DFT results

r2SCAN+rVV10 run on amorphous SiO2 with 4.1 OH per nm², reaction O-H* + RuCp2 → O-Ru(C5H5)* + CpH (RuCp2 = bis(cyclopentadienyl)ruthenium) at a full inhibitor layer of acetic acid (bound by AcOH + OH* → C2H3O2* + H2O; 3.4 per nm²), less one molecule per cell,, 1.45 nm² cell (remark: one patch of a glass that a learned potential made; the slab has a lower form) finished: Bader partial charge on the reacting O atom in the transition-state structure = -1.47 e, Bader partial charge on the reacting H atom in the transition-state structure = 0.44 e, Bader partial charge on the reacting Ru atom in the transition-state structure = 0.80 e, Bader partial charge on the reacting C atom in the transition-state structure = -0.20 e
r2SCAN+rVV10 run on Cu₂O(100) with 5.6×10¹⁴ cm⁻² bridging OH (copper native oxide model), reaction O-H* + HfCl4 → O-HfCl3* + HCl at a full inhibitor layer of (dimethylamino)trimethylsilane (bound by SiMe3(NMe2) + H* → SiC3H9* + C2H7N; 2.8 per nm²), less one molecule per cell,, supercell area of 1.43 nm² finished: Bader partial charge on the reacting O atom in the transition-state structure = -1.21 e, Bader partial charge on the reacting H atom in the transition-state structure = 0.43 e, Bader partial charge on the reacting Hf atom in the transition-state structure = 2.52 e, Bader partial charge on the reacting Cl atom in the transition-state structure = -0.43 e
r2SCAN+rVV10 run on amorphous TiO₂ with 4.1 OH/nm², reaction RuCpEt(CO)2 → Ru(C5H5)Et(CO)* + CO (RuCpEt(CO)2 = dicarbonyl(cyclopentadienyl)(ethyl)ruthenium), supercell area of 1.46 nm² (remark: one patch of a glass that a learned potential made) finished: Bader partial charge on the reacting O atom in the transition-state structure = -1.18 e, Bader partial charge on the reacting Ru atom in the transition-state structure = 0.86 e, Bader partial charge on the reacting C atom in the transition-state structure = 1.00 e
r2SCAN+rVV10 run on amorphous HfO₂ with 6.7 OH/nm², reaction O-H* + Hf(NEtMe)4 → O-Hf(NEtMe)3* + HNEtMe (Hf(NEtMe)4 = tetrakis(ethylmethylamido)hafnium) at a full inhibitor layer of butylphosphonic acid (bound by BuPO3H2 + OH* → PC4H10O3* + H2O; 3.3 per nm²), less one molecule per cell,, supercell area of 1.19 nm² (remark: one patch of a glass that a learned potential made) finished: Bader partial charge on the reacting O atom in the transition-state structure = -1.34 e, Bader partial charge on the reacting H atom in the transition-state structure = 0.45 e, Bader partial charge on the reacting Hf atom in the transition-state structure = 2.41 e, Bader partial charge on the reacting N atom in the transition-state structure = -1.20 e